Computed values

AlPtHf (space group P-62c), Zr(Hf) center, substituted fraction x = 1/12 by HSE06 → density of states within about 0.4 eV of the Fermi level 0.287 states/eV per atom
monoclinic lanthanum niobate, Cd(La) center, substituted fraction x = 1/4 by PBEsol (remark: doubtful: the moment doesn't fit the electron count, so bands are partly filled on this k-mesh) → net spin moment of the cell 0.790 μB, largest spin moment on one atom 0.081 μB
Ga3Tl6Zr2Hf (space group Fmmm) by HSE06 → formation energy -0.04 eV/atom
AlAg2Co3 (space group C2/m) by PBEsol → lattice constant a 8.790 Å, lattice constant b 2.734 Å, lattice constant c 7.116 Å, density 8.841 g/cm³, mean distance to the nearest neighbour 2.503 Å, β of the conventional cell 112.9 °
Zr2O (space group P-3m1), C(O) center, substituted fraction x = 1/9 by HSE06 → density of states within about 0.4 eV of the Fermi level 0.279 states/eV per atom
TaSn3S4Se4 (space group Pm), As substituting for Se (site 1 of 3), 1 in 8 by rVV10 → density of states within about 0.4 eV of the Fermi level 0.248 states/eV per atom
Rb2AgAuH6 (space group I4/mmm), (100) surface, 11.7 Å film by PBEsol → ionization potential 4.31 eV
Zn7AuPt2 (space group P3m1) by SevenNet-0 (machine-learned potential) (remark: without LO-TO splitting) → highest zone-center phonon 203 cm-1
Zn5Pd2 (space group P4/mbm) by HSE06 → density of states within about 0.4 eV of the Fermi level 0.293 states/eV per atom
V2WMoS8 (space group P3m1), neutral Mo-on-V antisite (site 1 of 2), 36-atom cell by r2SCAN+D3(BJ) → density of states within about 0.4 eV of the Fermi level 0.192 states/eV per atom, spin polarisation near the Fermi level -44.51 %, net spin moment of the cell 4.468 μB, largest spin moment on one atom 0.951 μB
AlRh5, (101) slab, parent-cubic {331} orientation, thickness of about 11 Å, with replacement of the outermost rhodium by copper by HSEsol → density of states within about 0.2 eV of the Fermi level 0.660 states/eV per atom
Ti5Si3O (space group P63/mcm), neutral v(O) center, 36 atoms/cell by PBEsol → density of states within about 0.4 eV of the Fermi level 0.572 states/eV per atom
Ir3TiCa2 (space group P63/mmc), Ta(Ti) center, substituted fraction x = 1/6 by r2SCAN → substitution energy 0.31 eV
ZnRhRuTi (space group F-43m) by LDA (remark: doubtful: it includes the strain energy of another functional's geometry) → formation energy -0.54 eV/atom
ordered Ga0.7Al0.3 (space group P-1), Ge(Ga) center (site 4 of 4), substituted fraction x = 1/28 by r2SCAN (remark: doubtful: it includes the strain energy of another functional's geometry) → substitution energy 0.42 eV
LaNi4Zn8 (space group C2/m) by BEEF-vdW → density of states within about 0.4 eV of the Fermi level 0.583 states/eV per atom